Computed values

DFT-r2SCAN run on amorphous Ca0.54Ti0.21Zr0.18Ni0.07 (remark: a learned potential made the glass; the alloy has partly unmixed; this method failed its lab check) finished: total thermal conductivity κ at 300 K = 5.03 W/m·K, electronic thermal conductivity κe at T = 300 K = 4.62 W/m·K, phonon thermal conductivity at 300 K = 0.41 W/m·K
DFT-r2SCAN run on amorphous Mo0.5Nb0.32Ni0.18 (remark: a learned potential made the glass; some cells are partly ordered; this method failed its lab check) finished: total thermal conductivity κ at 300 K = 7.23 W/m·K, electronic thermal conductivity κe at T = 300 K = 6.42 W/m·K, phonon thermal conductivity at 300 K = 0.81 W/m·K
DFT-r2SCAN run on amorphous Zr0.69Ca0.19B0.07P0.05 (remark: a learned potential made the glass; the alloy has partly unmixed; this method failed its lab check) finished: total thermal conductivity κ at 300 K = 3.97 W/m·K, electronic thermal conductivity κe at T = 300 K = 3.49 W/m·K, phonon thermal conductivity at 300 K = 0.48 W/m·K
DFT-r2SCAN run on amorphous Cu0.64Ti0.13P0.23 (remark: a learned potential made the glass; the alloy has partly unmixed; this method failed its lab check) finished: total thermal conductivity κ at 300 K = 4.10 W/m·K, electronic thermal conductivity κe at T = 300 K = 3.51 W/m·K, phonon thermal conductivity at 300 K = 0.59 W/m·K